First-principles data

monoclinic Sr2MgTeO6 (C2/m, #12), lanthanum-on-strontium substitution (LaSr) / r²SCAN with HSE06 band edges (remark: further charges may be stable) / unpaired electrons (charge +1) 0.00 / unpaired electrons (charge 0) 1
cubic Ba2TiSnO6 (Fm-3m, #225), titanium-on-tin antisite defect (TiSn) / r²SCAN with HSE06 band edges (remark: further charges may be stable) / unpaired electrons (charge +2) 0.00 / unpaired electrons (charge 0) 0.00 / unpaired electrons (charge -1) 1 / unpaired electrons (charge -2) 2